* amorphous In-Ga mixed oxide with a molar In-to-Ga ratio of 3:1, In atom (bonded to 4 O; to 6 O without the defect; 2.78 Å from the defect) at an O vacancy (charge 0; the missing O was bonded to 4 In; nearest metals In at 1.7 Å, In at 2.2 Å, In at 2.4 Å, In at 2.8 Å and In at 3.3 Å): r2SCAN (remark: such values missed their lab check, which had only other elements; a learned potential made the glass; it may ionize in a larger cell) quadrupole coupling C_Q of ¹¹⁵In -368 MHz, field-gradient asymmetry η 0.55
* amorphous In-Ga mixed oxide with a molar In-to-Ga ratio of 1:2, O atom (neighbours Ga at 1.82 Å (which has 4 O), Ga at 1.85 Å (4 O), In at 2.16 Å (6 O); 3.89 Å from the defect) at an O vacancy (charge +2; the missing O was bonded to 1 In and 2 Ga; nearest metals Ga at 2.1 Å, Ga at 2.2 Å, In at 2.9 Å, In at 3.3 Å and Ga at 3.4 Å): r2SCAN (remark: such values missed their lab check; a learned potential made the glass) quadrupole coupling C_Q of ¹⁷O 5.98 MHz, field-gradient asymmetry η 0.32
* initially bare α-MoO3(010), after replacing 0.8 O per nm² by S, 1.29 nm² supercell: HSE06//r²SCAN+rVV10 (remark: the slab may be too thin) shift of the vacuum level from the unmodified surface (against the potential deep in the slab) -0.23 eV
* gaseous WO(CH3O)4: ωB97X-D3(BJ) dipole moment 0.36 D
* amorphous Ga-Zn mixed oxide with a molar Ga-to-Zn ratio of 1:1, Zn atom (neighbours O at 1.85, 1.92 and 1.95 Å; nearest metal Ga at 2.64 Å; 2.34 Å from the defect) at an O vacancy (charge +2; the missing O was bonded to 1 Ga and 3 Zn; nearest metals Ga at 2.1 Å, Zn at 2.2 Å, Zn at 2.3 Å, Zn at 2.4 Å and Zn at 3.7 Å): HSE06 ΔSCF on r²SCAN geometries (remark: not checked against measurements; a learned potential made the glass; without the cell's charged background, about 0.2 eV higher per unit of positive charge) core-level Zn 2p binding-energy shift (relative to its element's mean in the defect-free film) 1.42 eV
* Si3H8* dissociating to SiH3SiH2SiH2* + H* on Co/Si-terminated CoSi(100) at 3.2 Me-amd/nm², 1.56 nm² cell, Me-amd: N,N'-dimethylacetamidinate: optB88-vdW//rev-vdW-DF2 (remark: the same calculation in rev-vdW-DF2 missed its lab check on clean surfaces' barriers; the layer has a lower arrangement that the search missed; the clean surface's cell may differ in width; the clean surface's value is doubtful) energy of the transition state less that on the clean surface, both relative to the gas 2.61 eV
* β-Si3N4, complex of Al on the Si site and Ti on the Si site (Al_Si–Ti_Si), charge 0, spin 1/2, about C1 symmetry, nucleus: N with 3 Si at 1.74 to 1.76 Å, 2.8 Å from the atom with the most spin: r²SCAN on HSE06 geometries (remark: in a test radical the isotropic part was over 25% off the all-electron value) isotropic ¹⁴N hyperfine coupling a 9.81 MHz, axial ¹⁴N hyperfine coupling b (A∥ = a + 2b) 6.86 MHz
* one Mo atom adsorbed on the Ag(111) slab with an applied equibiaxial tensile strain of 1.5%: PBEsol (remark: not checked against measurements) hopping diffusion barrier in the easiest direction 0.037 eV